Task: estimate the DFT (r2SCAN) result for PaO(PO$_4$) (space group C2/c, No. 15).
Answer: theoretical band-gap energy 3.38 eV